Computed values

Ta7NbC4 in Pm; DFT-PBEsol; heat of formation: -0.6 eV per atom
Zr₆SeS₃ in Amm2; DFT-r2SCAN; heat of formation: -1.4 eV per atom
KNiCl3 in C2/m; SevenNet-0 (machine-learned potential) (remark: doubtful: it relaxed to a cell whose proportions differ from the given one's by over 8%); heat of formation: -1.2 eV per atom
Mg₂SeIBr in C2/m; DFT (LDA); heat of formation: -1.7 eV per atom
Zr2CoNi3Ge3 in Amm2; DFT-r2SCAN; heat of formation: -0.6 eV per atom
YAg₈ in I4/mmm; r²SCAN+D3(BJ) (remark: doubtful: it includes the strain energy of another functional's geometry); heat of formation: 0.0 eV per atom
Ca₂RhN₂ in I4/mmm; SCAN (remark: doubtful: it includes the strain energy of another functional's geometry); heat of formation: -0.7 eV per atom
Cs₂CdGeS₃O in P1; DFT-PBEsol; heat of formation: -1.1 eV per atom
Mg2Zn2SnHg3Te8 in C2; PET-OMAD-S (machine-learned potential); heat of formation: -0.3 eV per atom
NbV₃O₁₀ in Pm; DFT-r2SCAN; heat of formation: -2.6 eV per atom
Na₂AlScTeSe₃ in C2/m; DFT-PBEsol; heat of formation: -1.1 eV per atom
Ca₂AgAu₃Si₂S₈ in P2; PET-OMAD-S (machine-learned potential); heat of formation: -0.8 eV per atom
Nb6AlSn in Pm-3; DFT-PBEsol; heat of formation: -0.2 eV per atom
SiCO4 in P1; DFT-HSE06; heat of formation: -1.9 eV per atom
TaAu₅ in P4/mmm; r²SCAN+SOC (remark: doubtful: it includes the strain energy of another functional's geometry); heat of formation: -0.1 eV per atom
AlS in C2/m; rev-vdW-DF2; heat of formation: -1.0 eV per atom
TaAlB in Cmcm; r²SCAN+SOC (remark: doubtful: it includes the strain energy of another functional's geometry); heat of formation: -0.6 eV per atom
Ta₂MoSi₂ in P4/mbm; DFT-r2SCAN; heat of formation: -0.5 eV per atom
Cu₄LaSb₃O₄S₂Se₂ in I4mm; DFT-HSE06; heat of formation: -1.1 eV per atom
In₂SnS in I4̄2d; PET-OMat-S (machine-learned potential); heat of formation: -0.2 eV per atom
W₂Al₃Ge in Amm2; DFT (LDA) (remark: doubtful: it includes the strain energy of another functional's geometry); heat of formation: 0.0 eV per atom
MnIr2Co in I-4m2; MACE-MPA-0 (machine-learned potential); heat of formation: -0.1 eV per atom
Ga₇N₃SbAs₃ in R3; DFT-r2SCAN; heat of formation: -0.3 eV per atom
CaMg₅Sn₆ in C2/m; DFT-HSE06 (remark: doubtful: it includes the strain energy of another functional's geometry); heat of formation: -0.2 eV per atom